{"compound": "elemental silicon (Si)", "system": "Nb interstitial defect, charge +1, spin 1, about C3v symmetry, nucleus: Si with 4 Si at 2.34 to 2.46 Å and 1 Nb at 2.81 Å, 2.81 Å from the atom with the most spin, mean of 3 alike", "method": "DD-PBE0 on HSE06 geometries", "remark": "sensitive to the k-mesh", "net unpaired spin inside the atomic Voronoi polyhedron [electrons]": 0.054}